DFT results

Crystal	Symmetry	Case	Functional	Remark	Work function Φ [eV]
Os	P63/mmc	free-standing 0.65 nm thick (0001) film, 3 atomic layers	r²SCAN	this method missed its lab check on elements' work functions	5.25